First-principles data

crystal, case, functional, remark, net Bader charge of the tungsten atom in the ground state [e], "final-state Bader charge of W, including the core-hole charge [e]"
bare W(110), "surface W atom (bonded to 10 W, and to Mg of the adsorbate; 0.1 Å below the adsorbate-free surface's top heavy atom; one of 2 alike) beside intact adsorbed MgCp2, coverage 0.88 per nm²", r²SCAN on r²SCAN+rVV10 geometries, "partly dissociated, with a bond stretched by over 18%", -0.27, -0.86